LiInS2 (space group Pna21) / r²SCAN / formation energy: -1.1 eV per atom
Sc4BiS2 (space group Pnma) / LDA / formation energy: -1.5 eV per atom
ZrNb5C5 (space group C2/m) / PBEsol / formation energy: -0.7 eV per atom
orthorhombic holmium orthochromite (HoCrO₃) (space group Pnma) / r2SCAN+U / formation energy: -3.3 eV per atom
rhombohedral LiBa₁₂Au₇ (space group R3̄), no spin / r²SCAN / formation energy: -0.5 eV per atom
tetragonal Y₅P₄S (space group I4/m) / r2SCAN+rVV10 / formation energy: -2.0 eV per atom
1T-niobium(IV) telluride (space group P3̄m1) / vdW-DF3-opt2 / formation energy: -0.4 eV per atom
cubic FeTeSe (space group P2₁3) / r2SCAN+rVV10 / formation energy: -0.2 eV per atom
rhombohedral Zr₇TiV₁₆O₅₆ (space group R3̄) / PBE0 / formation energy: -2.8 eV per atom
tetragonal MnAl₂Si (space group P4₂/mnm) / r²SCAN / formation energy: -0.2 eV per atom
rhombohedral Ni₂PdSi₄ (space group R3̄m) / r²SCAN / formation energy: -0.4 eV per atom
hexagonal CaAgGa (space group P6̄m2) / r²SCAN / formation energy: -0.4 eV per atom